First-principles data

Ti3Ru4Al (Fmmm, orthorhombic)
functional: r2SCAN+rVV10
density of electronic states g(E) within roughly 0.4 eV on either side of the Fermi level: 0.421 states/eV per atom